Calculated properties

formula; space group; theory; result
NaTlSr3O4; R-3m; r2SCAN+rVV10; bulk modulus B_0 61 GPa
InGaAs2; Pca21; r2SCAN+rVV10; "shear modulus G 37 GPa; Young's modulus of elasticity 93 GPa"